Simulation summary

Al₉Mn₂ (No. 12) / r²SCAN / calculated bandgap energy: 0.00 eV